According to optB88-vdW//rev-vdW-DF2, CH3OH on acac-precovered Rh(211) (1.7 acac/nm²) (1.78 nm² cell, acac: acetylacetonate) (remark: the same calculation in rev-vdW-DF2 missed its lab check on clean surfaces) has an adsorption energy E_ads (negative = bound) of -1.11 eV.
At the rev-vdW-DF2 level, HI(ads) on Ru(0001) precovered with cyclopentadienyl (Cp) groups at 1.9 per nm² (in-plane cell area 1.59 nm²) (remark: this method missed its lab check on clean surfaces) shows an adsorption energy E_ads (negative = bound) of -0.72 eV.
At the rev-vdW-DF2 level, atomically adsorbed chlorine on CH3-covered CoSi2(111) (Si-terminated, initial CH3 coverage 5.4/nm²) (in-plane cell area 1.12 nm²) (remark: this method missed its lab check on clean surfaces; the surface itself rearranges; the layer rearranges into a lower form than its reference) shows an adsorption energy E_ads (negative = bound) of -3.74 eV and an adsorption energy penalty vs. the clean surface (positive = weaker binding) of -0.52 eV.
According to r2SCAN+rVV10//rev-vdW-DF2, Ir(hfac)(CO)2 adsorbed on Ir(111) precovered with 11.2 Al per nm² (1.61 nm² cell, hfac: hexafluoroacetylacetonate) (remark: the same calculation in rev-vdW-DF2 missed its lab check on clean surfaces; the surface itself rearranges; it may split as it lands; the search may have missed a lower arrangement of the layer) has an adsorption energy E_ads (negative = bound) of -6.49 eV.
According to rev-vdW-DF2, H2O adsorbed on Si-terminated Mo3Si(110) precovered with 17.7 O per nm² (1.35 nm² cell) (remark: this method missed its lab check on clean surfaces; the surface itself rearranges; the layer rearranges into a lower form than its reference; the layer has a lower arrangement that the search missed; may include a further rebuilding of the surface) has an adsorption energy E_ads (negative = bound) of -1.80 eV.
According to r2SCAN+rVV10//rev-vdW-DF2, CH3 adsorbed on Mo(321) already carrying 6.3 I adatoms per square nanometre (in-plane cell area 1.11 nm²) (remark: the same calculation in rev-vdW-DF2 missed its lab check on clean surfaces) has an adsorption energy E_ads (negative = bound) of -2.10 eV and an adsorption energy penalty vs. the clean surface (positive = weaker binding) of 0.73 eV.
At the ωB97M-V//r2SCAN+rVV10 level, atomic N adsorbed on Ge(111), with one H on each top Ge atom (coverage 0.80 per nm²) (remark: not checked against measurements; at best metastable, as a reacted form is lower in r2SCAN+rVV10; a bond of the surface opens) shows an adsorption energy (negative if bound) of -2.34 eV and an adsorption energy per half N2 molecule consumed, free N2 as reference of 2.66 eV.
According to rev-vdW-DF2//r2SCAN+rVV10, Sn(NMe2)4 adsorbed on fluorinated rutile TiO2(110), with 5.2 terminal F and 5.2 bridging F per nm² (coverage 0.87 per nm², intact) (remark: not checked against measurements; the gap nearly closes, so it's sensitive to the cell and method; depends on the slab's thickness; the surface is metastable, as it has a lower form) has an adsorption energy (negative if bound) of -1.35 eV.
According to RPBE//rev-vdW-DF2, HCl adsorbed on Al/Cu-terminated θ-CuAl2(101) (remark: the same calculation in rev-vdW-DF2 missed its lab check) has an adsorption energy E_ads (negative = bound) of 0.02 eV.
According to rev-vdW-DF2, adsorbed WBr5 on the Si-terminated tetragonal-phase WSi2(112) slab with a preadsorbed N(CH3)2 coverage of 3.2 nm⁻² (in-plane cell area 1.24 nm²) (remark: this method missed its lab check on clean surfaces) has an adsorption energy E_ads (negative = bound) of -1.77 eV and an adsorption energy penalty vs. the clean surface (positive = weaker binding) of 1.65 eV.
At the r2SCAN+rVV10//rev-vdW-DF2 level, Ni(dmap)2 adsorbed on Al/Ni-terminated NiAl(110) precovered with 4.9 Al(CH3) per nm² (1.64 nm² cell, dmap: 1-dimethylamino-2-propoxide) (remark: the same calculation in rev-vdW-DF2 missed its lab check on clean surfaces; the layer rearranges into a higher form than its reference, and a lower one may exist; an adsorbed state may be short-lived) shows an adsorption energy E_ads (negative = bound) of -1.30 eV and an adsorption energy penalty vs. the clean surface (positive = weaker binding) of 1.19 eV.